{"formula": "Ge2S3", "sg": "P21/c, No. 14", "xc": "DFT-r2SCAN", "shear modulus [GPa]": 9, "Young's modulus [GPa]": 22, "lab value": "Ge2S3 (amorphous): shear modulus 10.46 GPa (glass, listed for glass transition range)"}
{"formula": "AgInGeSe2S2", "sg": "C2", "case": "Ga on Ge's site", "xc": "r2SCAN, against HSE06's band edges", "defect's donor level, below the conduction-band bottom [eV]": 1.78, "defect's acceptor level, above the valence-band top [eV]": 0.52, "defect's deepest level, from the nearer band edge [eV]": 0.52, "peak energy of the acceptor's emission [eV]": 1.52, "defect's classical barrier to capture [eV]": 2.10}
{"formula": "Ti4Tl2C3", "sg": "P-3m1", "xc": "DFT-r2SCAN", "density [g/cm³]": 8.29, "energy above competing phases [meV/atom]": 90, "cohesive energy [eV/atom]": 5.76, "states at Fermi level [per eV per atom]": 0.48}
{"formula": "Np4Zr5C5N4", "sg": "I4/mmm", "xc": "DFT-r2SCAN", "largest atomic moment [μB]": 2.55, "magnetisation [T]": 0.00, "size of the spin polarisation at Fermi level [%]": 0.00, "lead of parallel spins over the best other order [meV per magnetic atom]": -9}
{"formula": "Al4F24InK4Na4Tl3", "sg": "P-43m, No. 215", "xc": "r2SCAN+rVV10", "shear modulus [GPa]": 28, "Young's modulus [GPa]": 73}
{"formula": "AsGeInO6", "sg": "P-31c, No. 163", "xc": "G0W0 from r2SCAN", "theoretical band gap by G0W0 [eV]": 4.63}
{"formula": "HfTa2C2", "sg": "R-3m", "xc": "DFT-r2SCAN", "bulk modulus [GPa]": 261}
{"formula": "AsCeGeO6", "sg": "P312, No. 149", "xc": "DFT-HSE06", "volume [Å³/atom]": 12.0}
{"formula": "Ra3SeSi3Sn", "sg": "Cc, No. 9", "case": "neutral missing Se atom, Se-rich conditions", "xc": "r2SCAN+rVV10", "defect formation energy [eV]": 4.59}
{"formula": "scheelite-type hafnium orthosilicate", "sg": "I41/a, No. 88", "xc": "DD-r2SCANH with spin-orbit coupling", "excess of the least direct gap over the band gap by DD-r2SCANH [eV]": 0.15}
{"formula": "Fe7O28Sr12W", "sg": "P4mm, No. 99", "xc": "r2SCAN+U", "remark": "the magnetic order is undecided", "largest atomic moment [μB]": 3.94, "magnetisation [T]": 0.57, "size of the spin polarisation at Fermi level [%]": 100, "lead of parallel spins over the best other order [meV per magnetic atom]": 0.0}
{"formula": "strontium sulphate", "sg": "Cmcm, No. 63", "xc": "DFT-r2SCAN", "net moment [μB/atom]": 0.00}
{"formula": "(332)-oriented dizirconium silicide surface", "sg": "I4/mcm, No. 140", "xc": "r2SCAN+rVV10", "surface energy [J/m2]": 2.36}
{"formula": "Lu3NRhZn2", "sg": "Fd-3m, No. 227", "xc": "DFT-PBEsol", "energy of formation [eV/atom]": -0.90}
{"formula": "Ba5O9Sn2", "sg": "C2, No. 5", "xc": "DFT-r2SCAN", "energy of formation [eV/atom]": -2.62}
{"formula": "Ge4InKSe10", "sg": "I-4, No. 82", "xc": "r2SCAN+rVV10", "energy of formation [eV/atom]": -0.46}